Computed values

Formula	Space group	Functional	Result	observed
AgBa2Cu	No. 160	r2SCAN+rVV10	density 4.89 g/cm³; cohesive energy of the solid 3.04 eV/atom	-
Te3Tl2	No. 15	r2SCAN meta-GGA	density 7.56 g/cm³; E_compound − E_competing phases -6 meV/atom; cohesive energy of the solid 2.43 eV/atom	Te3Tl2 (monoclinic, Cc): density = 7.988 g/cm³ (X-ray density, X-ray diffraction)
Ir2Mo	No. 71	r2SCAN meta-GGA	density 18.23 g/cm³; E_compound − E_competing phases 122 meV/atom; cohesive energy of the solid 6.87 eV/atom; density of states at the Fermi level 0.79 per eV per atom	-
AuBPd4	No. 12	r2SCAN meta-GGA	density 12.27 g/cm³; E_compound − E_competing phases -15 meV/atom; cohesive energy of the solid 4.58 eV/atom; density of states at the Fermi level 0.28 per eV per atom	-
Y2Ir2In	Immm	r2SCAN meta-GGA	density 10.45 g/cm³; E_compound − E_competing phases -24 meV/atom; cohesive energy of the solid 5.82 eV/atom; density of states at the Fermi level 0.68 per eV per atom	-
AlErFe2	No. 194	r2SCAN meta-GGA	density 7.91 g/cm³; E_compound − E_competing phases 29 meV/atom; density of states at the Fermi level 0.77 per eV per atom	-
F2KNO	No. 62	r2SCAN+rVV10	density 2.37 g/cm³; E_compound − E_competing phases -16 meV/atom; cohesive energy of the solid 3.56 eV/atom	-
ordered Mg0.25Cd0.25Zn0.5Te	No. 121	r2SCAN meta-GGA	density 5.13 g/cm³; E_compound − E_competing phases 16 meV/atom; cohesive energy of the solid 2.53 eV/atom	-
wurtzite-stannite Ag2HgSe4Sn	-	r2SCAN+rVV10	density 6.39 g/cm³; E_compound − E_competing phases 13 meV/atom; cohesive energy of the solid 2.91 eV/atom; density of states at the Fermi level 0.00 per eV per atom	density = 6.523 g/cm³ (orthorhombic, calculated from X-ray data)
Al4W	No. 65	r2SCAN meta-GGA	density 5.46 g/cm³; E_compound − E_competing phases 435 meV/atom; cohesive energy of the solid 4.22 eV/atom; density of states at the Fermi level 0.67 per eV per atom	Al4W (Cm): density = 6.04 g/cm³ (X-ray)
CaCu2O4	No. 88	r2SCAN meta-GGA	density 5.02 g/cm³; E_compound − E_competing phases -76 meV/atom; cohesive energy of the solid 4.54 eV/atom	-
AgCuTe3Zr	No. 12	r2SCAN+rVV10	density 6.73 g/cm³; E_compound − E_competing phases -6 meV/atom; cohesive energy of the solid 4.05 eV/atom	-
Hf2Na6O7	No. 15	r2SCAN meta-GGA	density 5.32 g/cm³; E_compound − E_competing phases 48 meV/atom; cohesive energy of the solid 5.11 eV/atom	-
BaCaZn	P4/nmm	r2SCAN+rVV10	density 3.80 g/cm³; E_compound − E_competing phases 24 meV/atom; cohesive energy of the solid 2.17 eV/atom; density of states at the Fermi level 0.88 per eV per atom	-
Ca3MgTe4	No. 65	r2SCAN meta-GGA	density 4.39 g/cm³; E_compound − E_competing phases 39 meV/atom; cohesive energy of the solid 3.80 eV/atom	-
Ag2In2S5Zn	No. 8	r2SCAN+rVV10	density 4.82 g/cm³; E_compound − E_competing phases 19 meV/atom; cohesive energy of the solid 3.49 eV/atom	-
BFe6Ga2	No. 123	r2SCAN meta-GGA	density 7.63 g/cm³; cohesive energy of the solid 4.45 eV/atom; density of states at the Fermi level 0.606 per eV per atom	-
C3Nb2Ti	No. 12	DFT (PBEsol)	density 7.00 g/cm³; E_compound − E_competing phases -1 meV/atom; density of states at the Fermi level 0.32 per eV per atom	-
GdGaO3	Pnma	r2SCAN meta-GGA	density 8.11 g/cm³; E_compound − E_competing phases 24 meV/atom; cohesive energy of the solid 5.99 eV/atom	-
arsenopyrite-type RuSSb	-	r2SCAN+rVV10	density 7.70 g/cm³; E_compound − E_competing phases -36 meV/atom; cohesive energy of the solid 4.74 eV/atom	density = 7.76 g/cm³ (arsenopyrite type, 298 K, X-ray density)
CrHf2O6	No. 2	r2SCAN+U	density 8.78 g/cm³; E_compound − E_competing phases 136 meV/atom	-
Pb3Bi	Pm-3m	r2SCAN+rVV10	density 11.18 g/cm³; E_compound − E_competing phases 25 meV/atom; cohesive energy of the solid 2.92 eV/atom; density of states at the Fermi level 0.51 per eV per atom	-
In2La4O	No. 139	r2SCAN meta-GGA	density 6.27 g/cm³; E_compound − E_competing phases 82 meV/atom; cohesive energy of the solid 4.58 eV/atom; density of states at the Fermi level 0.39 per eV per atom	-
B4RuSc	No. 65	r2SCAN meta-GGA	density 5.56 g/cm³; E_compound − E_competing phases 31 meV/atom; cohesive energy of the solid 6.52 eV/atom; density of states at the Fermi level 0.19 per eV per atom	-
CuInTeS	I212121	r2SCAN meta-GGA	density 5.50 g/cm³; E_compound − E_competing phases 49 meV/atom; cohesive energy of the solid 3.33 eV/atom	-
N2S2	No. 14	rev-vdW-DF2	density 2.35 g/cm³; E_compound − E_competing phases 674 meV/atom	density = 2.19 g/cm³ (polymeric (SN)x)
antifluorite GeMg2	-	r2SCAN meta-GGA	density 3.12 g/cm³; E_compound − E_competing phases -101 meV/atom; cohesive energy of the solid 2.79 eV/atom	density = 3.09 g/cm³ (cubic)
GeN3Y4	No. 194	r2SCAN meta-GGA	density 5.78 g/cm³; E_compound − E_competing phases 75 meV/atom; cohesive energy of the solid 5.98 eV/atom; density of states at the Fermi level 0.14 per eV per atom	-
Hf4PdC3	R-3m	r2SCAN meta-GGA	density 12.59 g/cm³; E_compound − E_competing phases 52 meV/atom; density of states at the Fermi level 0.37 per eV per atom	-
Al2Ca4O11Si2	No. 15	r2SCAN+rVV10	density 3.65 g/cm³; E_compound − E_competing phases 28 meV/atom; cohesive energy of the solid 6.36 eV/atom	-
Cu2SiTe2S	Cmc21	r2SCAN meta-GGA	density 5.37 g/cm³; E_compound − E_competing phases 91 meV/atom; cohesive energy of the solid 3.51 eV/atom	-
Ti2SbO2	I4/mmm	r2SCAN meta-GGA	density 5.97 g/cm³; E_compound − E_competing phases 127 meV/atom; cohesive energy of the solid 5.66 eV/atom; density of states at the Fermi level 0.24 per eV per atom	-